DFT results

Within LDA, L10 NiPt is found to have a magnetic moment of 0.29 μB per atom. Experimentally, NiPt (disordered, Fm-3m) has a saturation moment per atom of 0.25 μB (disordered, vibrating sample magnetometer). RuWCo2 [Pmm2] (1 + 1 superlattice) was studied in PBEsol, where its magnetic moment equals 0.04 μB per atom. CoNiGa2 [P4/mmm] (3 + 3 superlattice) was studied in WC, where its magnetic moment equals 0.04 μB per atom. Co2Pt [Pnma] was studied in r²SCAN, where its magnetic moment equals 1.40 μB per atom.